Sc<sub>3</sub>AlN (Cmmm, no. 65)
functional: DFT (PBEsol)
volume: 17 Å³/atom

Ga<sub>4</sub>P<sub>3</sub>Sb (Amm2, no. 38)
functional: DFT (PBEsol)
volume: 22 Å³/atom

ScPtCu (I4mm, no. 107)
functional: DFT (r2SCAN)
volume: 16 Å³/atom

Ba<sub>4</sub>SrN<sub>2</sub>S<sub>2</sub> (C2/m, no. 12)
functional: SevenNet-0+D3(BJ) (machine-learned potential)
volume: 29 Å³/atom

HfZnAl<sub>2</sub> (I4/mmm, no. 139)
functional: DFT (r2SCAN)
volume: 17 Å³/atom

Hf<sub>2</sub>SiGe (Pmn2<sub>1</sub>, no. 31)
functional: PET-MAD-S 1.6 (machine-learned potential)
volume: 17 Å³/atom

Cs<sub>2</sub>TlInTe<sub>2</sub> (Pm, no. 6)
functional: DFT (r2SCAN)
volume: 46 Å³/atom

MoW<sub>2</sub>N<sub>6</sub> (C222, no. 21)
functional: MACE-MPA-0 (machine-learned potential)
volume: 21 Å³/atom

Ir<sub>2</sub>PdIn<sub>2</sub>Ga (I4mm, no. 107)
functional: DFT (PBEsol)
volume: 16 Å³/atom

Be<sub>2</sub>CuAlTe<sub>4</sub> (I-42m, no. 121), at 4.5 GPa
functional: hybrid DFT (HSE06)
volume: 23 Å³/atom

BaYF<sub>5</sub> (P4/mmm, no. 123), -0.75% biaxial strain in the (001) plane
functional: r2SCAN+D3(BJ)
volume: 14 Å³/atom

AgHS (Aem2, no. 39), -1.5% biaxial strain in the (100) plane
functional: DFT (LDA)
remark: doubtful: it relaxed to a cell whose proportions differ from the given one's by over 8%
volume: 17 Å³/atom

Pd<sub>7</sub>Ag (Fm-3m, no. 225)
functional: DFT (r2SCAN)
volume: 15 Å³/atom

In2Ga2PAs3 (P3m1)
functional: r2SCAN+rVV10+SOC
volume: 25 Å³/atom

In<sub>6</sub>PSb<sub>5</sub> (P3m1, no. 156)
functional: DFT (LDA)
volume: 32 Å³/atom

Ti3PtS4Se2Te2 (P1)
functional: HSE06+D3(BJ)
volume: 20 Å³/atom